[r2SCAN] amorphous 4:1:1 indium-gallium-zinc oxide, O atom (bonded to 1 In, 2 Ga and 1 Zn; 3.60 Å from the defect) at an O vacancy holding one H (charge +1; as H on metal; the missing O was bonded to 2 In and 1 Ga; nearest metals In at 2.0 Å, In at 2.2 Å, Ga at 2.9 Å, In at 3.3 Å and In at 3.9 Å) (remark: not checked against measurements; a learned potential made the glass; includes a lasting rearrangement of the glass; without the cell's charged background, about 0.2 eV higher per unit of positive charge; with the core hole its sign may differ): initial-state contribution to the O 1s binding energy shift from the average over O atoms in the defect-free film = 0.17 eV, ΔE_B(O 1s, initial state) with respect to the same site in the defect-free cell = 0.29 eV
[r2SCAN] amorphous 2:1:1 indium-gallium-zinc oxide, O atom (bonded to 1 In, 1 Ga and 1 Zn; 3.24 Å from the defect) at interstitial H (charge +1; as a hydroxyl; nearest metals In at 2.4 Å, In at 2.5 Å, Ga at 2.6 Å, In at 2.8 Å and In at 3.0 Å) (remark: not checked against measurements; a learned potential made the glass; without the cell's charged background, about 0.2 eV higher per unit of positive charge; with the core hole its sign may differ): initial-state contribution to the O 1s binding energy shift from the average over O atoms in the defect-free film = -0.19 eV, ΔE_B(O 1s, initial state) with respect to the same site in the defect-free cell = 0.08 eV
[r2SCAN] amorphous 3:1:2 indium-gallium-zinc oxide, O atom (bonded to 2 In and 1 Ga; to 3 In without the defect; 2.73 Å from the defect) at an O vacancy holding one H (charge -1; as H on metal; the missing O was bonded to 3 In; nearest metals In at 1.5 Å, In at 2.2 Å, Ga at 2.5 Å, In at 2.7 Å and In at 3.5 Å) (remark: not checked against measurements; a learned potential made the glass; it may ionize in a larger cell; metals trap two of the electrons, and in HSE06 such forms are almost never as stable as charge +1; includes a lasting rearrangement of the glass; without the cell's charged background, about 0.2 eV higher per unit of positive charge; with the core hole its sign may differ): initial-state contribution to the O 1s binding energy shift from the average over O atoms in the defect-free film = -0.58 eV, ΔE_B(O 1s, initial state) with respect to the same site in the defect-free cell = 0.13 eV
[r2SCAN] InGaZnO₄ in a low-density amorphous state at 4.75 g/cm³, O atom (bonded to 1 In and 2 Ga; 3.73 Å from the defect) at interstitial H (charge -1; as a hydroxyl; nearest metals Zn at 2.5 Å, In at 2.6 Å, Zn at 2.6 Å, In at 3.0 Å and Zn at 3.0 Å) (remark: not checked against measurements; a learned potential made the glass; it may ionize in a larger cell; metals trap two of the electrons, and in HSE06 such forms are almost never as stable as charge +1; without the cell's charged background, about 0.2 eV higher per unit of positive charge; with the core hole its sign may differ): initial-state contribution to the O 1s binding energy shift from the average over O atoms in the defect-free film = 0.34 eV, ΔE_B(O 1s, initial state) with respect to the same site in the defect-free cell = 0.00 eV
[r2SCAN] amorphous In-Zn oxide (In:Zn = 1:1), O atom (bonded to 3 In and 1 Zn; 3.52 Å from the defect) at an O vacancy (charge +2; the missing O was bonded to 4 In; nearest metals In at 2.1 Å, In at 2.3 Å, In at 2.6 Å, In at 2.7 Å and Zn at 3.0 Å) (remark: not checked against measurements; a learned potential made the glass; includes a lasting rearrangement of the glass; without the cell's charged background, about 0.2 eV higher per unit of positive charge; with the core hole its sign may differ): initial-state contribution to the O 1s binding energy shift from the average over O atoms in the defect-free film = 0.09 eV, ΔE_B(O 1s, initial state) with respect to the same site in the defect-free cell = -0.20 eV
[r2SCAN] amorphous 10:1:1 indium-gallium-zinc oxide, O atom (bonded to 4 In; 2.75 Å from the defect) at interstitial H (charge -1; as a hydroxyl; nearest metals Ga at 2.4 Å, In at 2.8 Å, In at 3.0 Å, In at 3.1 Å and In at 3.1 Å) (remark: not checked against measurements; a learned potential made the glass; metals trap two of the electrons, and in HSE06 such forms are almost never as stable as charge +1; includes a lasting rearrangement of the glass; without the cell's charged background, about 0.2 eV higher per unit of positive charge; with the core hole its sign may differ): initial-state contribution to the O 1s binding energy shift from the average over O atoms in the defect-free film = -0.37 eV, ΔE_B(O 1s, initial state) with respect to the same site in the defect-free cell = -0.08 eV
[r2SCAN] amorphous 1:3:2 indium-gallium-zinc oxide, O atom (bonded to 3 Ga; 3.78 Å from the defect) at interstitial H (charge +1; as a hydroxyl; nearest metals Zn at 2.5 Å, In at 2.7 Å, Zn at 2.8 Å, Ga at 3.0 Å and Zn at 3.0 Å) (remark: not checked against measurements; a learned potential made the glass; without the cell's charged background, about 0.2 eV higher per unit of positive charge; with the core hole its sign may differ): initial-state contribution to the O 1s binding energy shift from the average over O atoms in the defect-free film = 0.02 eV, ΔE_B(O 1s, initial state) with respect to the same site in the defect-free cell = 0.04 eV
[r2SCAN] amorphous In₂O₃ (a-In₂O₃), O atom (bonded to 3 In; to 4 In without the defect; 3.76 Å from the defect) at interstitial H (charge +1; as a hydroxyl; nearest metals In at 2.6 Å, In at 2.6 Å, In at 2.7 Å, In at 3.1 Å and In at 3.3 Å) (remark: not checked against measurements; a learned potential made the glass; without the cell's charged background, about 0.2 eV higher per unit of positive charge; with the core hole its sign may differ): initial-state contribution to the O 1s binding energy shift from the average over O atoms in the defect-free film = -0.20 eV, ΔE_B(O 1s, initial state) with respect to the same site in the defect-free cell = -0.30 eV
[r2SCAN] amorphous oxide of Ga and Zn in the atomic ratio 1:2, O atom (bonded to 2 Ga and 1 Zn; 3.27 Å from the defect) at an O vacancy (charge 0; the missing O was bonded to 1 Ga and 2 Zn; nearest metals Zn at 1.4 Å, Ga at 1.5 Å, Zn at 2.2 Å, Ga at 3.2 Å and Ga at 3.5 Å) (remark: not checked against measurements; a learned potential made the glass; with the core hole its sign may differ): initial-state contribution to the O 1s binding energy shift from the average over O atoms in the defect-free film = -0.23 eV, ΔE_B(O 1s, initial state) with respect to the same site in the defect-free cell = -0.02 eV
[r2SCAN] amorphous In-Ga oxide (In:Ga = 1:2), O atom (bonded to 3 Ga; 2.65 Å from the defect) at interstitial H (charge -1; as H on metal; nearest metals Ga at 1.5 Å, Ga at 2.2 Å, Ga at 2.8 Å, Ga at 3.1 Å and Ga at 3.7 Å) (remark: not checked against measurements; a learned potential made the glass; usually not the lowest form at this charge; includes a lasting rearrangement of the glass; without the cell's charged background, about 0.2 eV higher per unit of positive charge; with the core hole its sign may differ): initial-state contribution to the O 1s binding energy shift from the average over O atoms in the defect-free film = -0.24 eV, ΔE_B(O 1s, initial state) with respect to the same site in the defect-free cell = 0.00 eV
[r2SCAN] amorphous oxide of In and Ga in the atomic ratio 3:1, O atom (bonded to 4 In; 3.73 Å from the defect) at interstitial H (charge -1; as H on metal; nearest metals In at 1.8 Å, In at 1.9 Å, Ga at 2.8 Å, Ga at 3.2 Å and In at 3.5 Å) (remark: not checked against measurements; a learned potential made the glass; usually not the lowest form at this charge; without the cell's charged background, about 0.2 eV higher per unit of positive charge; with the core hole its sign may differ): initial-state contribution to the O 1s binding energy shift from the average over O atoms in the defect-free film = 0.01 eV, ΔE_B(O 1s, initial state) with respect to the same site in the defect-free cell = -0.08 eV
[r2SCAN] amorphous In-Ga-Zn oxide (In:Ga:Zn = 5:1:6), O atom (bonded to 1 In and 3 Zn; 3.11 Å from the defect) at an O vacancy (charge 0; the missing O was bonded to 2 In and 2 Zn; nearest metals Zn at 2.1 Å, In at 2.3 Å, Zn at 2.3 Å, In at 2.5 Å and Zn at 2.9 Å) (remark: not checked against measurements; a learned potential made the glass; it may ionize in a larger cell; with the core hole its sign may differ): initial-state contribution to the O 1s binding energy shift from the average over O atoms in the defect-free film = 0.40 eV, ΔE_B(O 1s, initial state) with respect to the same site in the defect-free cell = 0.08 eV
[r2SCAN] amorphous 3:1:1 indium-gallium-zinc oxide, O atom (of a hydroxyl; neighbours Zn at 2.14 Å (which has 4 O), In at 2.16 Å (6 O), In at 2.22 Å (6 O); H at 1.005 Å; 1.0 Å from the defect) at interstitial H (charge -1; as a hydroxyl; nearest metals Zn at 2.5 Å, Ga at 2.5 Å, Zn at 2.5 Å, In at 2.6 Å and In at 2.8 Å) (remark: not checked against measurements; a learned potential made the glass; it may ionize in a larger cell; metals trap two of the electrons, and in HSE06 such forms are almost never as stable as charge +1; includes a lasting rearrangement of the glass; without the cell's charged background, about 0.2 eV higher per unit of positive charge; with the core hole its sign may differ): initial-state contribution to the O 1s binding energy shift from the average over O atoms in the defect-free film = 0.19 eV, ΔE_B(O 1s, initial state) with respect to the same site in the defect-free cell = 0.20 eV
[r2SCAN] amorphous 1:1:4 indium-gallium-zinc oxide, O atom (bonded to 4 Zn; 2.58 Å from the defect) at an O vacancy holding two H (charge 0; as two H on metals; the missing O was bonded to 1 In and 3 Zn; nearest metals Zn at 1.9 Å, Zn at 2.1 Å, Zn at 2.3 Å, In at 2.6 Å and Zn at 3.1 Å) (remark: not checked against measurements; a learned potential made the glass; with the core hole its sign may differ): initial-state contribution to the O 1s binding energy shift from the average over O atoms in the defect-free film = -0.22 eV, ΔE_B(O 1s, initial state) with respect to the same site in the defect-free cell = -0.01 eV
[r2SCAN] amorphous In-Zn oxide (In:Zn = 1:2), O atom (bonded to 2 In and 3 Zn; 3.34 Å from the defect) at an O vacancy (charge +2; the missing O was bonded to 3 In and 2 Zn; nearest metals Zn at 2.2 Å, In at 2.4 Å, In at 2.4 Å, Zn at 2.4 Å and In at 2.6 Å) (remark: not checked against measurements; a learned potential made the glass; without the cell's charged background, about 0.2 eV higher per unit of positive charge; with the core hole its sign may differ): initial-state contribution to the O 1s binding energy shift from the average over O atoms in the defect-free film = 0.17 eV, ΔE_B(O 1s, initial state) with respect to the same site in the defect-free cell = 0.15 eV
[r2SCAN] amorphous 4:2:3 indium-gallium-zinc oxide, O atom (bonded to 2 In and 2 Ga; 2.43 Å from the defect) at an O vacancy holding two H (charge 0; as two H on metals; the missing O was bonded to 3 In and 1 Zn; nearest metals Zn at 2.1 Å, In at 2.2 Å, In at 2.3 Å, In at 2.5 Å and Zn at 3.1 Å) (remark: not checked against measurements; a learned potential made the glass; with the core hole its sign may differ): initial-state contribution to the O 1s binding energy shift from the average over O atoms in the defect-free film = -0.14 eV, ΔE_B(O 1s, initial state) with respect to the same site in the defect-free cell = 0.01 eV